DFT results

| Formula | System | Functional | Remark | Result |
|---|---|---|---|---|
| amorphous WN with one W atom replaced by Be | arithmetic mean over sites | RPBE on r2SCAN geometries | not checked against measurements; a learned potential made the glass | substitution energy with bulk Be and bulk W as reference states -0.53 eV |
| single Ag-for-Ni substitution (site depth 4.4 Å) in Ni-terminated δ-Ni2Si(100) | crystal axes b, a, c in order of increasing length | BEEF-vdW on rescaled rev-vdW-DF2 geometries | the same calculation in rev-vdW-DF2 missed its lab check on pure metals; the clean slab may be magnetic | formation energy of substitutional Ag on the Ni site, referenced to solid Ag and ferromagnetic solid Ni 1.82 eV |
| single O_Si defect 6.1 Å beneath the Si-terminated CoSi2(111) surface | O shifts off the site during geometry optimization | rev-vdW-DF2 | this method missed its lab check on pure metals; the thin clean slab is slightly more stable with its upper planes slid; in this small cell a structure with slid planes lies lower | O_Si defect formation energy with chemical potentials from gas-phase H2O minus H2 for O and the elemental solid for Si 2.70 eV |
| substitutional O at the Zr site 1.1 Å below the Si-terminated ZrSi2(021) surface | axes c < a < b, O relaxes off the site | BEEF-vdW on rescaled rev-vdW-DF2 geometries | the same calculation in rev-vdW-DF2 missed its lab check on pure metals; metastable, as the impurity lies over 1 eV lower away from the site | O_Zr defect formation energy with chemical potentials from gas-phase H2O minus H2 for O and the elemental solid for Zr 3.44 eV; energy of segregation from the corresponding site 4.6 Å deep to this site (negative if favorable) -0.91 eV |